DFT-r2SCAN run on Si3O3N2 [Ima2], (310) surface (remark: may be polar) finished: surface energy γ = 2.6 J/m2
RPBE run on nickel silicide (Ni3Si) [Pm-3m, no. 221], (111) slab finished: adsorption energy of atomic nitrogen at the GGA-RPBE level = 0.51 eV, adsorption energy of atomic oxygen at the GGA-RPBE level = 0.22 eV, ΔE_N* − ΔE_O* (RPBE) = 0.29 eV
r2SCAN+rVV10 run on cesium zirconium nitride (CsZr9N12) [C2/m, no. 12] finished: ρ = 5.24 g/cm3, E_coh per atom = 6.83 eV per atom, N(EF) = 0.233 per eV per atom
DFT-r2SCAN run on As4S4Sc7Sr [Pmmm, no. 47] finished: modulus of elasticity in shear = 59 GPa, tensile modulus = 144 GPa
DFT-r2SCAN run on CN5Th3Zr3 [Cm, no. 8] finished: magnetization M = 0.0 Bohr magnetons per atom
DFT-r2SCAN run on lead oxide (PbO) [Pnma, no. 62] finished: signed distance to the hull of all other phases (positive above) = 46 meV per atom
DFT-r2SCAN run on Na2O3Si [Cmc21, no. 36] finished: ρ = 2.65 g/cm3, signed distance to the hull of all other phases (positive above) = -46 meV per atom, E_coh per atom = 5.11 eV per atom [measured: density = 2.614 g/cm³]
RPBE run on zirconium ruthenium aluminum carbide (Zr3Ru12AlC4) [P4/mmm, no. 123], (100) slab finished: adsorption energy of atomic nitrogen at the GGA-RPBE level = -1.13 eV